- clean Ru(0001), tricarbonyl(trimethylenemethane)ruthenium adsorbed on a full inhibitor layer of trimethylamine (bound by NMe3 → C3H8N* + ½ H2; 3.2 per nm²), less one molecule per cell,, 1.57 nm² supercell: transition-state theory on rev-vdW-DF2//r2SCAN+rVV10 (remark: not checked against measurements; it binds more strongly between the inhibitors; with estimated vibrations) Arrhenius activation energy Ea,des for desorption of the intact molecule, T = 250 °C 0.55 eV, log10(k_des/s⁻¹) for molecular desorption at 150 °C 11.0, log10(k_des/s⁻¹) for molecular desorption at 250 °C 12.3
- Sr replacing Al at the 180° (101̄0) DW in wurtzite-phase AlN, zigzag IDB* wall, defect charge q = -1, A_wall = 93 Å² per defect: HSE06 on r2SCAN+rVV10 geometries (remark: not checked against measurements; uncorrected for its images' field, which can attract the wall) absolute energy difference between the two domains 0.000 eV
- F-43m InAs with [S_As] = 1.1×10²¹ cm⁻³ (6.25% of As sites), regular array of uncharged dopant atoms, r2SCAN+rVV10-optimized cell of the undoped host, spin-orbit effects omitted: TASK on r2SCAN geometries (remark: the same calculation in HSE06 missed its lab check; the sampled k-points may miss some valleys) upward shift of the absorption onset energy (pristine host, same electron density, uniform neutralising background) 1.499 eV, optical mass m_opt with the donors replaced by host atoms and jellium at the same free-electron count 0.272 mₑ, intraband plasma frequency of the pure host at equal electron doping with a homogeneous neutralizing background 2.38 eV
- InGaZnO₄ (amorphous, quench rate = 270 K/ps), O atom (bonded to 2 In, 1 Ga and 1 Zn at 2.03 to 2.17 Å), defect-free, melt-quenched sample 1: r2SCAN (remark: such values missed their lab check; a learned potential made the glass) oxygen-17 quadrupolar coupling C_Q -0.90 MHz, electric-field-gradient (EFG) asymmetry η 0.59
- gas-phase ion-pair formation e⁻ + GeMe2Cl2 → GeMe2Cl⁺ + Cl⁻ + e⁻: ωB97M-V//ωB97X-D3(BJ) (remark: not checked against measurements) 0 K thermochemical threshold energy 7.59 eV
- aluminum nitride (AlN) in No. 186, wurtzite, (0001)[11̄00] shear under constant 2 GPa hydrostatic tension, other stress components relaxed, stress and strain relative to the hydrostatic state: r2SCAN bond distance r_Al–N (bond with the largest elongation, shear strain 17.5%) 1.950 Å, bond distance r_Al–N (bond with the largest elongation, shear strain 21%) 1.962 Å, bond distance r_Al–N (bond with the largest elongation, shear strain 24.5%) 1.973 Å, bond distance r_Al–N (bond with the largest elongation, shear strain 28%) 1.978 Å, bond distance r_Al–N (bond with the largest elongation, shear strain 29.6%) 1.979 Å, bond distance r_Al–N (bond with the largest elongation, shear strain 31.5%) 1.979 Å
- gas-phase reaction MoOF4 + cyclo[CH2SiH2CH2SiH2] → MoO(CH2SiH2CH2SiH2F)F3, second reactant: a molecular model of a carbosilane ring of two Si; surface modeled: a low-k organosilicate: transition-state theory with Eckart tunneling on ωB97M-V//ωB97X-D3(BJ) (ωB97X-V for some structures) (remark: not checked against measurements) log10 rate constant (cm3 molecule-1 s-1, 100 °C, high-P limit) -26.9, log10 rate constant (cm3 molecule-1 s-1, 200 °C, high-P limit) -24.2, log10 rate constant (cm3 molecule-1 s-1, 300 °C, high-P limit) -22.5, log10 rate constant (cm3 molecule-1 s-1, 400 °C, high-P limit) -21.2
- Mg at the Σ3 (112)[1-10] symmetric tilt grain boundary (coherent twin) in bcc Mo, substituting for Mo, 2.74 solute atoms per nm²: PBEsol + Landauer transport (remark: the same calculation in r2SCAN missed its lab check on pure metals' clean boundaries; the solute hardly binds there; the solute's site lies off the boundary plane; may not be converged) solute-induced increase in specific grain boundary resistance 0.159 fΩ m², ASR (area-specific resistance) 0.807 fΩ m², electron reflection coefficient R (mean) 50.0 %, area-normalized Landauer conductance 0.6193 ×10¹⁵ S/m²